Calculated properties

| Formula | Symmetry | System | Method | Remark | Result |
|---|---|---|---|---|---|
| tetragonal BaTiO3 | P4mm, No. 99 | tetragonal perovskite structure, in shear on (010) along [100], other stresses relaxed | GGA-PBEsol | the same calculation in r2SCAN missed its lab check; in r2SCAN the structure is unstable, or nearly so, even before it's strained; earlier instabilities weren't tested | theoretical shear strength at the first true-stress peak 26.7 GPa |
| amorphous SiO2 surface bearing 4.1 OH groups per nm² | - | reaction C11H19O2* + H2 → Hthd + H* at a full inhibitor layer of 2,2,6,6-tetramethyl-3,5-heptanedione (enol) (bound by Hthd + OH* → C11H19O2* + H2O; 1.4 per nm²), cell footprint 1.45 nm², gas pressure set to 10 Pa | transition-state theory on r2SCAN+rVV10 | this method missed its lab check on layers' densities and losses; one patch of a glass that a learned potential made; the reference surface relaxed to a lower form; the slab has a lower form | base-10 logarithm of the product desorption rate constant in s⁻¹ at 250 °C 10.3; log10 of the reaction probability at 250 °C -21.6 |
| RhH(PF3) adsorbate on Rh(111) | - | - | rev-vdW-DF2 | a ligand is bound by another atom than usual | nearest-neighbor distance from adsorbate Rh to surface Rh 2.52 Å; shortest P–Rh bond length between adsorbate and surface 2.12 Å; shortest H–Rh bond length between adsorbate and surface 1.78 Å; longest F-P bond length in the adsorbate 1.65 Å; d_Rh–F of the adsorbed species 2.34 Å; d_Rh–H of the adsorbed species 1.66 Å |
| monoclinic HfO2 | P2_1/c, No. 14 | W interstitial defect, charge +1, spin 1/2, about C1 symmetry, nucleus: W with 6 O at 2.09 to 2.21 Å and 4 Hf at 2.59 to 2.84 Å, part of the defect and with the most spin | HSE06 hybrid DFT | - | spin-up minus spin-down electron count in the atom's Voronoi cell 0.694 electrons; s-projected spin magnetization within the atom's PAW sphere 0.128 electrons; p-projected spin magnetization within the atom's PAW sphere 0.002 electrons; Nd↑ − Nd↓ in the atom's PAW sphere 0.599 electrons; f-orbital spin population in the atom's PAW sphere 0.001 electrons |
| gas-phase dissociation InCl2(NMe2) → InCl(NMe2) + Cl | - | - | PBE0-D3(BJ)//ωB97X-D3(BJ) | not checked against measurements | bond dissociation energy D_0 3.60 eV |
| a free-standing (001) film of 3 cation layers cut from β (C2/m) Ga2O3 | - | indexed on a 12.2 × 3.0 × 5.8 Å cell, bare | r2SCAN+rVV10 | not checked against measurements; it may have no barrier to the lower form; only metastable | average bond distance in metal layer 1 counting from the face with the higher vacuum energy 1.866 Å; average bond distance in metal layer 2 counting from the face with the higher vacuum energy 1.923 Å; average bond distance in metal layer 3 counting from the face with the higher vacuum energy 1.886 Å |
| lone iridium adatom at an A step on Ir(111) whose edge has indium in every second site | - | - | RPBE | the adatom is metastable, as it's lower once it enters or rearranges the surface; the added element's arrangement is assumed | energy change on moving from the terrace to the foot of the step -1.228 eV |
| amorphous In-Ga-Zn oxide (In:Ga:Zn = 3:1:1) | - | O atom (neighbours In at 2.01 Å (which has 5 O), In at 2.08 Å (6 O), In at 2.16 Å (5 O); 2.69 Å from the defect) at an O vacancy (charge +2; the missing O was bonded to 2 In and 2 Zn; nearest metals Zn at 2.2 Å, In at 2.4 Å, In at 2.5 Å, Zn at 2.7 Å and Ga at 3.4 Å) | LAK with a full core hole on r2SCAN geometries | such values missed their lab check; a learned potential made the glass | chemical shift of the O K absorption edge onset vs. the same atom with the defect absent -0.43 eV; centre-of-gravity shift of the O K-edge absorption spectrum with respect to the same atom in the defect-free cell 0.00 eV |
| InGaZnO4 in a low-density amorphous state at 5.24 g/cm³ | - | O atom (bonded to 1 In and 2 Ga; 2.87 Å from the defect) at an O vacancy holding two H (charge 0; as two H on metals; the missing O was bonded to 2 In and 1 Ga; nearest metals Ga at 1.8 Å, In at 2.3 Å, In at 2.4 Å, Ga at 3.2 Å and Ga at 3.4 Å) | r2SCAN meta-GGA | such values missed their lab check; a learned potential made the glass | ¹⁷O NMR quadrupolar coupling parameter C_Q 5.14 MHz; EFG asymmetry parameter η 0.66 |
| amorphous ternary oxide containing indium and zinc in a mole ratio of 1 to 5 | - | In atom (bonded to 4 O and 1 H; to 5 O without the defect; 2.10 Å from the defect) at an O vacancy holding one H (charge +1; as H on metal; the missing O was bonded to 3 In; nearest metals In at 2.1 Å, In at 2.2 Å, In at 2.9 Å, In at 3.5 Å and Zn at 3.6 Å) | HSE06 on r2SCAN geometries | such values missed their lab check, which had only other elements; a learned potential made the glass | C_Q(¹¹⁵In) -450 MHz |
| N on O's site in amorphous In-Ga-Zn oxide (In:Ga:Zn = 2:1:1) | - | at an O site originally bonded to Zn at 1.99 Å, Zn at 2.02 Å, In at 2.15 Å, In at 2.17 Å | r2SCAN meta-GGA | a learned potential made the glass; not checked against measurements, and a related check on crystals missed; the RPA puts such levels lower in energy; one site in one model | charge-state transition level (+1/−1) under the CBM 0.98 eV |
| single Mo adatom on one layer of pseudomorphic Pd on Cu(111) | - | - | r2SCAN+rVV10 | a lower site may have been missed; functionals disagree on its spin; the added element's arrangement is assumed | shortest distance to an Pd atom at the transition state of the lowest-barrier hop 2.43 Å; transition-state height above the clean surface's topmost atom, for the lowest-barrier hop 2.11 Å; Bader charge at the saddle point of the lowest-barrier hop 0.78 e; abs(ms) of the adatom from Hirshfeld partitioning, saddle point of the lowest-barrier hop 2.51 Bohr magnetons |
| a free-standing (-111) film of 5 cation layers cut from monoclinic (P21/c) ZrO2 | - | with 1 H2O taken up on each face per 44 Å² cell | r2SCAN+rVV10 | not checked against measurements | mean cation–anion bond length in cation layer 1 (numbered from the surface, average of the two faces) 2.154 Å; mean cation–anion bond length in cation layer 2 (numbered from the surface, average of the two faces) 2.143 Å; mean cation–anion bond length in cation layer 3 (numbered from the surface, average of the two faces) 2.142 Å |
| Mo(110), with half a layer of O in threefold hollows (2×1) | - | Ge atom (in GeH3; bonded to 3 H, and to 3 Mo of the surface) of reacted GeH4 (split into GeH3 (on Mo) and H (on Mo)), coverage 0.89 per nm² | PBEsol ΔSCF on r2SCAN+rVV10 geometries | not checked against measurements; a 3p hole stands in for the 3d one; other products may be lower | work-function-corrected Ge 3d5/2 binding energy shift vs. Ge with 4 bonded H neighbours in GeH4 vapour (Φ of the adsorbate-free surface added) -2.46 eV |
| TiN(111) + 1 ML O (next-layer N sites) + 1/3 ML H (on O) | - | reaction Mo(MeCp)(CO)2(NO) → Mo(MeCp)(CO)(NO)* + CO (Mo(MeCp)(CO)2(NO) = dicarbonyl(methylcyclopentadienyl)(nitrosyl)molybdenum), lateral cell area: 0.93 nm² | rev-vdW-DF2//r2SCAN+rVV10 | r2SCAN+rVV10 missed its lab check on barriers | activation barrier from the adsorbed state 1.80 eV; transition-state level, with the zero of energy at the separated reactants 1.00 eV |
| monoclinic ordered In0.125Al0.875N | Cm, No. 8 | Cr interstitial defect, atomically ordered alloy | r2SCAN meta-GGA | this charge state isn't settled | nearest-neighbour distance dNN of Cr (neighbour: N), charge +2 2.03 Å; nearest-neighbour distance dNN of Cr (neighbour: N), charge +1 2.14 Å |
| SiH2 on Si-terminated RhSi(011) (MnP prototype, axes b < a < c) | - | - | RPBE//rev-vdW-DF2 | the same calculation in rev-vdW-DF2 missed its lab check | ΔEf [SiH4(g)/H2(g) reference] -0.46 eV |
| amorphous Ta2O5 surface bearing 4.7 OH groups per nm² | - | tetrakis(dimethylamido)hafnium adsorbed on a full inhibitor layer of butanethiol (bound by BuSH + OH* → C4H9S* + H2O; 3.1 per nm²), less one molecule per cell,, cell footprint 1.27 nm², gas pressure set to 10 Pa | transition-state theory on r2SCAN+rVV10 | not checked against measurements; one patch of a glass that a learned potential made; the slab has a lower form; with estimated vibrations | log10 θeq of the intact molecule at 250 °C, neglecting reactions -6.6 |
| reaction (Cp)* → CHCHCHCHCH* on Si-terminated NbSi2(10-12) | - | - | harmonic transition-state theory on RPBE//rev-vdW-DF2 | - | log10 of the forward rate constant in s⁻¹ at 200 °C -3.2; log10 of the forward rate constant in s⁻¹ at 300 °C -0.4; log10 of the forward rate constant in s⁻¹ at 400 °C 1.5; log10(k_rev/s⁻¹) at 300 °C 0.6 |
| CH3CH(CH)NCHCH adsorbed on Ni/Si-terminated NiSi(010) (axes b < a < c) | - | - | RPBE//rev-vdW-DF2 | the same calculation in rev-vdW-DF2 missed its lab check | ΔE_form with CH4, NH3 and H2 gases as the energy reference 6.17 eV |
| aqueous cleavage of the Si-Si bond of Si(SiH3)(NH2)(OH)-SiH3 (a cluster model of silicon with nitrogen) by OH⁻ | - | associative pathway, 3 additional explicit waters, etchant concentration 1 mol/L | ωB97M-V/SMD//B3LYP-D4 | this method missed its lab check | contribution of the gas-phase electronic energy to Δ‡G at T = 25 °C 26.5 kJ mol⁻¹; ΔΔG‡_solv (continuum model, 25 °C) 15.6 kJ mol⁻¹; zero-point correction to the Gibbs free energy barrier at 25 °C -1.4 kJ mol⁻¹; thermal enthalpy term in the activation free energy at 25 °C -4.2 kJ mol⁻¹; entropic contribution (−TΔS‡) to the Gibbs free energy of activation at 25 °C 10.8 kJ mol⁻¹ |
| H-terminated Si(001)-2×1 (except at the reaction site) | - | reaction SiH2Br2(g) → SiH2Br* + Br* (dissociative adsorption) at the two atoms of one dimer (bare Si and bare Si), periodic cell with a 2.36 nm² cross section | r2SCAN+rVV10 | - | zero-point energy correction to the activation barrier from the adsorbed state -0.01 eV; vibrational zero-point contribution to the saddle-point energy relative to the reactants at infinite separation 0.00 eV; ZPE(adsorbed pre-reaction complex) − ZPE(separated reactants) 0.01 eV; zero-point correction to the reaction energy (from the separated reactants to the product) 0.02 eV |
| wurtzite-type AlN doped with magnesium on 4.17% of the cation sites and oxygen on 4.17% of the anion sites | - | cell and ions relaxed to zero stress, one Al46Mg2N46O2 SQS cell, single ferroelectric domain | r2SCAN+rVV10 | - | clamped-ion piezoelectric coefficient e33 -0.41 C/m²; internal-relaxation part of the piezoelectric stress coefficient e33 1.97 C/m²; C33 at fixed internal atomic coordinates 459 GPa |
| amorphous In-Ga-Zn oxide (In:Ga:Zn = 5:1:6) | - | In atom (neighbours O at 2.08, 2.12, 2.13, 2.15 and 2.17 Å; nearest metal Zn at 3.02 Å; 4.37 Å from the defect) at an O vacancy holding one H (charge 0; as H on metal; the missing O was bonded to 2 In and 2 Zn; nearest metals In at 1.8 Å, In at 2.0 Å, In at 2.5 Å, Zn at 2.5 Å and Zn at 2.8 Å) | LAK on r2SCAN geometries | not checked against measurements; a learned potential made the glass; it may ionize in a larger cell; the isotropic part lacks core polarization; this form is never the stable one in HSE06 | isotropic hyperfine constant A_iso of ¹¹⁵In 48.3 MHz; smallest-magnitude eigenvalue of the In-115 hyperfine matrix 45.1 MHz; principal ¹¹⁵In hyperfine coupling constant of intermediate magnitude 45.3 MHz; principal ¹¹⁵In hyperfine coupling constant of greatest magnitude 54.5 MHz |
| Mg-doped polar orthorhombic ZrO2 (Pca2₁) with Mg on 3.12% of cation sites and charge-compensating vacancies on 1.56% of O sites | - | single-domain (001) epitaxial film at -1% in-plane biaxial strain, single Zr31MgO63 SQS, 1 ∥ long axis, 3 ∥ polarization defined relative to the fluorite phase | r2SCAN+rVV10 | - | clamped-ion piezoelectric coefficient e33 0.64 C/m²; internal-relaxation part of the piezoelectric stress coefficient e33 -1.76 C/m²; C33 at fixed internal atomic coordinates 426 GPa |
| the aqueous cleavage of the Si-N bond of Si(OH)3-NH2 (a cluster model of silicon nitride) by H2PO4⁻ | - | 3 further explicit waters, etchant at 1 mol/L, associative path | LC-ωPBE-D3(BJ)/SMD//B3LYP-D4 | this method missed its lab check; ωB97M-V's Si-N barriers are far below those from measured etch rates | ΔG‡ at 25 °C (maximum rise in G from the reactants or any prior minimum) 33.6 kJ mol⁻¹; log₁₀(k_TST/s⁻¹) per bond (25 °C, [etchant] = 1 M) 6.9 |
| O vacancy in the vicinity of the a-InGaZn4O7/a-HfO2 interface | - | 6.6 Å into the amorphous InGaZn4O7 from interface 2, total charge +2, reaction: H in the O vacancy + H on a nearby anion → the vacancy + H2 | HSE06 + transition-state theory with a kT/h prefactor | one path at one site in one model; not checked against measurements | log10 of the forward rate constant (s⁻¹) from the ZPE-corrected barrier at 125 °C -8.0; log10 of the forward rate constant (s⁻¹) from the ZPE-corrected barrier at 400 °C 0.7; log10(k_rev/s⁻¹) with zero-point energy correction at 125 °C 1.6; log10(k_rev/s⁻¹) with zero-point energy correction at 400 °C 6.4 |
| gas-phase reaction GaEt3(NH2Me) → GaEt3 + MeNH2 | - | - | r2SCAN-D4//PBE0-D3(BJ) | this method missed its lab check | DH_298 (bond dissociation enthalpy) 81.9 kJ mol⁻¹ |
| gas-phase reaction CH3OH → CH2OH + H | - | - | r2SCAN+rVV10//PBE0-D3(BJ) | not checked against measurements | ΔH_rxn at 298 K 379.2 kJ mol⁻¹ |
| gaseous SiCl(NH2)⁺ | - | doublet, cation of: amidochlorosilicon | ωB97X-D3(BJ) | - | zero-point vibrational energy (ZPVE) 0.768 eV; lowest normal-mode frequency (harmonic) 230 1/cm; highest normal-mode frequency (harmonic) 3634 1/cm |
| gaseous CoCl(OH) | - | name: chloro(hydroxo)cobalt | CCSD(T)//ωB97X-D3(BJ) | not checked against measurements | vertical IP 10.27 eV; adiabatic IE 10.00 eV |
| additional copper atom in the amorphous Ta2O5 matrix | - | charge state q = +1, arithmetic mean over cells | r2SCAN meta-GGA | not checked against measurements; a learned potential made the glass | activation barrier for moving 10 Å from the ground-state site 0.93 eV |